First-principles data

isolated iridium adatom on the (110) surface of tantalum subjected to 3% tensile biaxial strain / r²SCAN+rVV10 / nearest-neighbour distance to Ta at the preferred adsorption site: 2.46 angstrom / height above the topmost atom of the clean surface at the most stable adsorption site: 1.68 angstrom / q_Bader at the most stable adsorption site: -1.25 e / adatom local spin magnetic moment, magnitude, by Hirshfeld analysis at the energetically most favorable site: 0.00 μB